First-principles data

compound, space group, case, functional, remark, phonon mean free path at 50% cumulative thermal conductivity [nm]
ZnInGaO4 (indium gallium zinc oxide), R3m, "iron-for-indium substitution (Fe_In), 300 K, relaxation time approx., ordered approximant, 1e20 defects/cc, each with charge +2 and 3 unpaired e⁻, excl. free-carrier scattering", r2SCAN + T-matrix and Boltzmann transport, "this method missed its lab check on dopants that give free carriers; the defect's scattering is probably a little low; leaves out scattering by the defect's spin or reorientation; the change in the bonds probably reaches beyond the atoms calculated; the real, disordered material conducts heat much less well", 230